Computed values

crystal	space group	system	functional	result
MgCd2S3	P-3m1	+3% biaxial strain in the (0001) plane	PBEsol	total energy per atom referenced to zero strain 14.46 meV per atom; average of the two in-plane principal stresses (tension taken as positive) 3.940 GPa
trigonal Hf2ZrSSe5	P3m1	-1.5% uniaxial strain along [11-20]	r2SCAN+rVV10	total energy per atom referenced to zero strain 2.175 meV per atom; uniaxial normal stress (compression negative) -1.886 GPa
spinel Ge3N4	-	+3% uniaxial strain along [111]	PET-OMat-S (machine-learned potential)	total energy per atom referenced to zero strain 13.18 meV per atom; uniaxial normal stress (compression negative) 13.51 GPa
Ti3C2N	P-3m1	+1.6% uniaxial strain along [1-100]	GFN1-xTB (tight binding)	total energy per atom referenced to zero strain 2.574 meV per atom; uniaxial normal stress (compression negative) 5.107 GPa
tetragonal magnesium cadmium oxide (MgCd4O5)	I-4	-2.25% uniaxial strain along [001], other dimensions held	MACE-MPA-0 (machine-learned potential)	total energy per atom referenced to zero strain 2.859 meV per atom; uniaxial normal stress (compression negative) -2.574 GPa
Bi4O7	P-1	+3% biaxial strain in the (100) plane	r2SCAN	total energy per atom referenced to zero strain 13.22 meV per atom; average of the two in-plane principal stresses (tension taken as positive) 4.200 GPa
tetragonal Ga5PAs4	I-4m2	+1.6% biaxial strain in the (001) plane	GFN1-xTB (tight binding)	total energy per atom referenced to zero strain 3.076 meV per atom; average of the two in-plane principal stresses (tension taken as positive) 1.299 GPa
rhombohedral Al2GaBP4	R3m	-2.4% biaxial strain in the (0001) plane	PBEsol	total energy per atom referenced to zero strain 13.36 meV per atom; average of the two in-plane principal stresses (tension taken as positive) -5.086 GPa
BaSr2Tl3S3Cl3	Cm	-2% biaxial strain in the (001) plane	PBEsol	total energy per atom referenced to zero strain 3.777 meV per atom; average of the two in-plane principal stresses (tension taken as positive) -0.990 GPa
cubic Cu3SbS4	P-43m	-1.2% uniaxial strain along [111]	HSE06	total energy per atom referenced to zero strain 0.943 meV per atom; uniaxial normal stress (compression negative) -1.267 GPa
rhombohedral Ca3SiO5	-	+1% uniaxial strain along [0001], other dimensions held	rigid-ion Morse (force field)	total energy per atom referenced to zero strain 0.637 meV per atom; uniaxial normal stress (compression negative) 1.437 GPa
monoclinic CdRbClBr2	P2_1/m	-1.5% biaxial strain in the (001) plane	PET-OMAD-S (machine-learned potential)	total energy per atom referenced to zero strain 0.899 meV per atom; average of the two in-plane principal stresses (tension taken as positive) -0.310 GPa
CsK2TlCl4	P2/m	+2.4% biaxial strain in the (001) plane, other dimensions held	OFR2	total energy per atom referenced to zero strain 3.832 meV per atom; average of the two in-plane principal stresses (tension taken as positive) 0.910 GPa
tetragonal Al2GaP2As	I-4m2	+3% biaxial strain in the (001) plane	r2SCAN+D3(BJ)	total energy per atom referenced to zero strain 15.16 meV per atom; average of the two in-plane principal stresses (tension taken as positive) 3.726 GPa
BaMgS2O8	R-3	-1.2% biaxial strain in the (10-10) plane	r2SCAN	total energy per atom referenced to zero strain 1.311 meV per atom; average of the two in-plane principal stresses (tension taken as positive) -1.402 GPa
rhombohedral cadmium mercury zinc sulfide (Cd2HgZnS4)	R3m	+1% uniaxial strain along [1-100]	Stillinger-Weber (force field)	total energy per atom referenced to zero strain 0.717 meV per atom; uniaxial normal stress (compression negative) 0.981 GPa